First-principles data

Np$_{2}$Ir$_{3}$Zn (space group R$\bar{3}$m, #166), 193Ir Mössbauer spectroscopy by r2SCAN → δ(Ir) relative to metallic Ir 0.83 mm/s
Cs$_{3}$W$_{2}$OCl$_{10}$ (space group I4/mmm, #139) by r2SCAN+U+rVV10 → ⟨q$_{Bader}$⟩(Cs) 0.89 e, ⟨q$_{Bader}$⟩(W) 2.38 e, ⟨q$_{Bader}$⟩(O) -1.03 e, ⟨q$_{Bader}$⟩(Cl) -0.64 e
MnCoRhAl (space group F$\bar{4}$3m, #216) by r2SCAN (remark: metallic, and in good metals electrons carry most of the heat) → bulk modulus divided by modulus of rigidity 1.75, longitudinal wave speed c$_{L}$ 6.13 km/s, transverse acoustic velocity 3.49 km/s, mean sound velocity v$_{m}$ 3.88 km/s, Debye characteristic temperature 492 K, κ$_{L}$,min 1.3 W/m-K
ZrVRu (space group Imma) by r2SCAN → average interband ε₂ between 800 and 2500 nm 45
LaAgGaAl$_{2}$ (space group Imm2, #44) by r2SCAN → interband ε$_{2}$ at 0.5 eV 32, interband ε$_{2}$ at 0.75 eV 25, interband ε$_{2}$ at 1 eV 27, interband ε$_{2}$ at 1.25 eV 28, interband ε$_{2}$ at 1.5 eV 28, interband ε$_{2}$ at 2 eV 23
Rh$_{2}$IrGa$_{3}$ (space group P4/mmm, #123) by r2SCAN → real part of the dielectric constant at a wavelength of 633 nm 4.7, absorptive part ε$_{2}$ of the complex permittivity for 633 nm light 16
La4Pd5Pt2 (space group P2/m) by r2SCAN → electron occupation of the 5d subshell per lanthanum atom 2.0, mean energy of the filled lanthanum 5d states measured from the Fermi level -2.79 eV, electron occupation of the 4f subshell per lanthanum atom 0.2, mean energy of the filled lanthanum 4f states measured from the Fermi level -2.48 eV, electron occupation of the 4d subshell per palladium atom 9.3, mean energy of the filled palladium 4d states measured from the Fermi level -3.00 eV
LaMg$_{11}$Al (space group C2/m, #12) by r2SCAN → elastic tensor component C$_{44}$ 43.8 GPa, elastic tensor component C$_{55}$ 34.2 GPa, elastic tensor component C$_{66}$ 31.9 GPa, elastic tensor component C$_{15}$ -0.1 GPa, elastic tensor component C$_{25}$ -2.8 GPa, elastic tensor component C$_{35}$ 0.8 GPa
Ta2RuRh (space group I4/mmm) by r2SCAN → reflectance at 450 nm 59 %, reflectance at 550 nm 54 %, reflectance at 633 nm 52 %, reflectance at 650 nm 51 %
ScMnB4 (space group P6/mmm) by r2SCAN → nearest-neighbour B–B distance 1.77 Å, distance between the nearest manganese and boron atoms 2.32 Å, distance between the nearest scandium and boron atoms 2.49 Å
Ni2Ir (space group Cm) by r2SCAN → saturation magnetization 0.73 T, P(E$_{F}$) -59 %
TaV$_{3}$Mo$_{8}$ (space group Cmmm, #65) by r2SCAN → mean Bader basin volume V$_{Bader}$ of Ta 14.8 Å³, mean Bader basin volume V$_{Bader}$ of V 11.6 Å³, mean Bader basin volume V$_{Bader}$ of Mo 16.6 Å³